Simulation summary

vdW-DF3-opt2 run on Sc₄RhLi₂Ga in R3̄m, No. 166 finished: near-Fermi-level density of states (DOS, window half-width ≈ 0.2 eV) = 0.768 states/eV per atom
HSE06 run on BaCaTaNbO6 in F-43m, on the lattice of BaSrTaNbO6 finished: near-Fermi-level density of states (DOS, window half-width ≈ 0.2 eV) = 0.233 states/eV per atom
r2SCAN run on Ti₈Ni₃Ag in P4/mmm, No. 123 finished: near-Fermi-level density of states (DOS, window half-width ≈ 0.4 eV) = 0.754 states/eV per atom, G_VRH = 59.18 GPa, E_VRH = 155.9 GPa, stiffness matrix element C11 = 238.9 GPa, stiffness matrix element C12 = 78.19 GPa, stiffness matrix element C13 = 119.3 GPa
r2SCAN run on ordered Nb₀.₈Ta₀.₂C in I4/m, No. 87 finished: B0 = 317 GPa
MACE-MPA-0 (machine-learned potential) run on TaZr3Co4 in Pmmm finished: lowest q = 0 optical phonon frequency ν_opt (minus sign if imaginary) = -52.37 cm-1
r2SCAN run on PdCu₄Ag in F4̄3m, No. 216 finished: near-Fermi-level density of states (DOS, window half-width ≈ 0.2 eV) = 0.380 states/eV per atom
r2SCAN run on TiSn₃S₆Se₂ in C2, No. 5, +1.6% biaxial strain in the (100) plane, other dimensions held finished: mean nearest-neighbour (NN) spacing = 2.529 angstrom, shortest S nearest-neighbour distance = 2.398 angstrom, longest S bond length in the first coordination shell = 2.649 angstrom
PBEsol+DMFT run on ScTi₂AlO₆ in R3, No. 146 finished: largest local d moment surviving at long times in the paramagnet = 0.886 μB, max. d-shell μ_inst = 1.333 μB
vdW-DF run on Si₇GeSn₆ in Imm2, No. 44, at 8 GPa finished: theoretical band gap = 0.00 eV
vdW-DF3-opt1 run on Cs₂InH₅ in P4/mmm, No. 123 finished: cell volume per atom = 20.9 Å^3/atom
r2SCAN run on RhSn₂ in I4/mcm, No. 140, -1% biaxial strain in the (110) plane finished: unit-cell parameter a = 6.430 angstrom, lattice constant c = 5.671 angstrom, ρ_calc = 9.644 g/cm³, mean nearest-neighbour (NN) spacing = 2.792 angstrom, shortest Sn nearest-neighbour distance = 2.783 angstrom, longest Sn bond length in the first coordination shell = 3.519 angstrom; vs experiment: unstrained RhSn2 (CoGe2 type): density = 9.39 g/cm³ (low-temperature form); unstrained RhSn2 (CuAl2 type (C16), I4/mcm): a = 6.41, c = 5.65 Å
r2SCAN run on Hf₅C₄As in Immm, No. 71 finished: formation energy from the elements = -0.98 eV per atom
PBEsol run on Ti₂FeCo in P4/mmm, No. 123 finished: B0 = 189 GPa
r2SCAN run on Mg₂HgZn₂Te₅ in I4̄m2, No. 119 finished: hole eff. mass (directional harmonic avg.) = 0.320 m₀
r²SCAN+D4 run on In4GaN5 in I-4, +1.2% biaxial strain in the (001) plane finished: cell volume per atom = 14.6 Å^3/atom
PBEsol run on PbTe in P63/mmc, +2% uniaxial strain along [0001] finished: strain-induced change in total energy = 1.886 meV atom⁻¹, longitudinal stress in uniaxial tension (+) or compression (−) = 0.913 GPa
WC run on Ti2TaNbCo12 in P4/mmm (remark: doubtful: it includes the strain energy of another functional's geometry) finished: formation energy from the elements = -0.28 eV per atom
r2SCAN run on Au₅Al₃ in Cmmm, No. 65 finished: cell volume per atom = 16.4 Å^3/atom
PBEsol run on MoCrIr₆ in P4/mmm, No. 123, -1.5% uniaxial strain along [100] finished: near-Fermi-level density of states (DOS, window half-width ≈ 0.2 eV) = 0.649 states/eV per atom, spin polarisation near the Fermi level = 41.21 %, maximum site-projected spin moment = 1.926 μB, strain-induced change in total energy = 6.335 meV atom⁻¹, longitudinal stress in uniaxial tension (+) or compression (−) = -9.785 GPa
HSE06+D3(BJ) run on TiVPtSe₆ in Cm, No. 8 finished: theoretical band gap = 0.00 eV
SevenNet-0 (machine-learned potential) run on CaCu₂As₂ in P4/nmm, No. 129 finished: formation energy from the elements = -0.50 eV per atom
PET-OMat-S (machine-learned potential) run on Y₃ScO₆ in R3̄, No. 148, at 4 GPa finished: cell volume per atom = 13.9 Å^3/atom
PBEsol run on KMgSbBr₂Cl₄ in C2, No. 5 (remark: doubtful) finished: electron band mass = 1.12 m₀
PET-OMat-S (machine-learned potential) run on MnFe3 in R-3m finished: lowest q = 0 optical phonon frequency ν_opt (minus sign if imaginary) = 153.1 cm-1
SCAN+rVV10 run on Hf₆Bi₂P in P6̄2m, No. 189 finished: near-Fermi-level density of states (DOS, window half-width ≈ 0.2 eV) = 0.628 states/eV per atom
PBEsol run on BaBiO₃ in Pm3̄m, No. 221 finished: near-Fermi-level density of states (DOS, window half-width ≈ 0.2 eV) = 0.161 states/eV per atom, G_VRH = 61.80 GPa, E_VRH = 158.2 GPa, stiffness matrix element C11 = 234.4 GPa, stiffness matrix element C12 = 62.35 GPa, stiffness matrix element C44 = 49.41 GPa
HSE06 run on V₅Pt in C2/m, No. 12 finished: cell volume per atom = 13.2 Å^3/atom
PBEsol run on MgNi₂O₄ in I4₁/a, No. 88, spins alternating (001) planes finished: near-Fermi-level density of states (DOS, window half-width ≈ 0.4 eV) = 0.399 states/eV per atom, maximum site-projected spin moment = 0.719 μB, total energy minus that of the run with ferromagnetic starting moments = 14.99 meV per Ni atom
PBEsol run on Ca₂SiS₄ in P2₁/m, No. 11, on the lattice of Sr2SiS4 (remark: doubtful) finished: hole eff. mass (directional harmonic avg.) = 0.805 m₀
rVV10 run on C₁₀H₈N₆ in P2₁, No. 4, at 1 GPa finished: electron band mass = 5.87 m₀
r²SCAN+D3(BJ) run on TiNBr in R3̄m, No. 166, +0.75% biaxial strain in the (0001) plane finished: relative change in the (0001) interplanar spacing = -0.464 %
PBEsol run on Mn₃Pt₂Fe₃ in R3̄m, No. 166, at 4.5 GPa (remark: not the ground state) finished: cell volume per atom = 12.3 Å^3/atom